First-principles data

Task: estimate the LDA result for NbNi2Si in No. 225.
Answer: lowest q = 0 optical phonon frequency ν_opt (minus sign if imaginary) 124.7 cm⁻¹

Q: What does PET-OMat-S (machine-learned potential) give for pseudocubic Si3P4 in P-43m?
A: The lowest q = 0 optical phonon frequency ν_opt (minus sign if imaginary) is 167.4 cm⁻¹.

Task: estimate the MACE-MPA-0 (machine-learned potential) result for IrPtAg3Al5 in No. 99.
Answer: lowest q = 0 optical phonon frequency ν_opt (minus sign if imaginary) 24.37 cm⁻¹

Task: estimate the PBEsol result for W3Si4 in No. 139.
Answer: lowest q = 0 optical phonon frequency ν_opt (minus sign if imaginary) 128.0 cm⁻¹

Q: What does r2SCAN+D3(BJ) give for C8H4Cl2N2 in C2/c (at 8 GPa)?
A: The lowest q = 0 optical phonon frequency ν_opt (minus sign if imaginary) is 70.81 cm⁻¹.

Q: What does MACE-MPA-0 (machine-learned potential) give for Ba2LaAcO4Cl2 in No. 38?
A: The lowest q = 0 optical phonon frequency ν_opt (minus sign if imaginary) is -46.98 cm⁻¹.

Task: estimate the MACE-MPA-0 (machine-learned potential) result for ZnSi2O5 in No. 15.
Answer: lowest q = 0 optical phonon frequency ν_opt (minus sign if imaginary) 54.49 cm⁻¹

Task: estimate the PBEsol result for Li2RhGa in No. 216 (ε_biax = +2.4% in the (001) plane).
Answer: lowest q = 0 optical phonon frequency ν_opt (minus sign if imaginary) 169.4 cm⁻¹

Q: What does LDA give for AgW3 in No. 225?
A: The lowest q = 0 optical phonon frequency ν_opt (minus sign if imaginary) is 96.63 cm⁻¹.

Task: estimate the PBEsol result for GeZr3O8 in No. 115.
Answer: lowest q = 0 optical phonon frequency ν_opt (minus sign if imaginary) -152.3 cm⁻¹

Task: estimate the PET-OMat-S (machine-learned potential) result for GaSc4N5 in R-3m.
Answer: lowest q = 0 optical phonon frequency ν_opt (minus sign if imaginary) 84.48 cm⁻¹

Task: estimate the MACE-MPA-0 (machine-learned potential) result for GeHfO3 in No. 160.
Answer: lowest q = 0 optical phonon frequency ν_opt (minus sign if imaginary) 151.3 cm⁻¹

Q: What does MACE-MPA-0 (machine-learned potential) give for La2NiIn4Ge2 in No. 139?
A: The lowest q = 0 optical phonon frequency ν_opt (minus sign if imaginary) is 44.61 cm⁻¹.

Task: estimate the EAM (force field) result for Pt5NiCu4 in No. 123.
Answer: lowest q = 0 optical phonon frequency ν_opt (minus sign if imaginary) 39.51 cm⁻¹

Q: What does SevenNet-l3i5 (machine-learned potential) give for Mo2Co5Ir in Amm2?
A: The lowest q = 0 optical phonon frequency ν_opt (minus sign if imaginary) is 66.26 cm⁻¹.

Task: estimate the PBEsol result for CaMgMo2N6 in No. 1 (remark: doubtful: it relaxed to a cell whose proportions differ from the given one's by over 8%).
Answer: lowest q = 0 optical phonon frequency ν_opt (minus sign if imaginary) 95.23 cm⁻¹

Task: estimate the SevenNet-0 (machine-learned potential) result for CoNi8 in No. 139.
Answer: lowest q = 0 optical phonon frequency ν_opt (minus sign if imaginary) 174.1 cm⁻¹

Q: What does GFN1-xTB (tight binding) give for Pd7Au in No. 225?
A: The lowest q = 0 optical phonon frequency ν_opt (minus sign if imaginary) is 82.02 cm⁻¹.

Task: estimate the PBEsol result for Co3IrGe4 in No. 12.
Answer: lowest q = 0 optical phonon frequency ν_opt (minus sign if imaginary) 19.96 cm⁻¹

Q: What does PET-OMat-S (machine-learned potential) give for NbV3CN3 in P3m1?
A: The lowest q = 0 optical phonon frequency ν_opt (minus sign if imaginary) is 150.2 cm⁻¹.

Task: estimate the PBEsol result for LuCu3P2 in No. 164.
Answer: lowest q = 0 optical phonon frequency ν_opt (minus sign if imaginary) 93.95 cm⁻¹

Task: estimate the PET-OMAD-S (machine-learned potential) result for Na2MgSnSSe3 in No. 8.
Answer: lowest q = 0 optical phonon frequency ν_opt (minus sign if imaginary) 46.44 cm⁻¹

Task: estimate the PBEsol result for NbPt in No. 166.
Answer: lowest q = 0 optical phonon frequency ν_opt (minus sign if imaginary) 106.6 cm⁻¹

Task: estimate the PBEsol result for Na2HgBr4 in No. 65.
Answer: lowest q = 0 optical phonon frequency ν_opt (minus sign if imaginary) 45.21 cm⁻¹

Task: estimate the PBEsol result for Zr6GeSb in No. 200.
Answer: lowest q = 0 optical phonon frequency ν_opt (minus sign if imaginary) 87.32 cm⁻¹

Task: estimate the PBEsol result for WMn2Ni in No. 123.
Answer: lowest q = 0 optical phonon frequency ν_opt (minus sign if imaginary) 169.5 cm⁻¹

Task: estimate the PET-OMat-S (machine-learned potential) result for CoCuAl2 in No. 123 (cell parameters taken from RuCuAl2).
Answer: lowest q = 0 optical phonon frequency ν_opt (minus sign if imaginary) 131.2 cm⁻¹

Q: What does SevenNet-0+D3(BJ) (machine-learned potential) give for Cs2BaZn2Se4 in No. 12?
A: The lowest q = 0 optical phonon frequency ν_opt (minus sign if imaginary) is 37.95 cm⁻¹.

Q: What does PET-OMat-S (machine-learned potential) give for Sr2CoBiO6 in No. 87?
A: The lowest q = 0 optical phonon frequency ν_opt (minus sign if imaginary) is -176.8 cm⁻¹.

Q: What does Stillinger-Weber (force field) give for HgZnSSe in No. 160?
A: The lowest q = 0 optical phonon frequency ν_opt (minus sign if imaginary) is 74.97 cm⁻¹.

Task: estimate the r2SCAN result for MnFePdNi in P2/m (remark: not the ground state).
Answer: lowest q = 0 optical phonon frequency ν_opt (minus sign if imaginary) 61.83 cm⁻¹

Q: What does PBEsol give for Cs2PdF6 in No. 225?
A: The lowest q = 0 optical phonon frequency ν_opt (minus sign if imaginary) is 60.13 cm⁻¹, the ε∞ (isotropic average) is 2.384, the n_avg (long-wavelength limit, mean over directions) is 1.544 and the optical anisotropy Δn (ne − no) is 0.000.